DFT results

According to rVV10, a sheet of HfTiPt2Se8 [C2] (1 layer) (remark: doubtful: the result may have an error that comes from the set-up or the analysis) has an electron affinity of 4.78 eV. According to DFT (PBEsol), Ba4Ca5Se3Te6 [C2] has a volume of 33.8 Å³/atom. At the DFT (PBEsol) level, the (010) surface plane of ytterbium iron germanide YbFeGe [C2/m] (thickness t = 8.2 Å) shows a spin polarisation near the Fermi level of -35.04 % and a largest spin moment on one atom of 1.787 μB. At the r2SCAN meta-GGA level, a V(Pd)× center (6-fold site) in lanthanum palladium boride LaPd4B [P6/mmm] (supercell of 36 atoms) shows a density of states within about 0.4 eV of the Fermi level of 0.385 states/eV per atom. According to HISS, a V(Cu)× center (site 3 of 3) in calcium copper gallium silicide Ca2Cu4GaSi3 [P-4m2] (supercell of 30 atoms) has a density of states within about 0.4 eV of the Fermi level of 0.312 states/eV per atom. At the GAM level, the (010) surface of La4N2SSe2 [C2/m] (4.0 Å film) (remark: doubtful: it includes the strain energy of another functional's geometry) shows a surface energy of 0.50 J/m2. At the TM level, the (001) surface plane of Hf-Pd-Au compound HfPd2Au6 [C2/m] (thickness t = 12.3 Å) (remark: doubtful: it includes the strain energy of another functional's geometry) shows a surface energy of 1.47 J/m2. According to DFT (PBEsol), a V(Pt)× center (site 3 of 4) in calcium platinum copper phosphide Ca2Pt7CuP3 [I-4m2] (26-atom cell, chemical potentials of the pure elements) has a formation energy of 1.47 eV.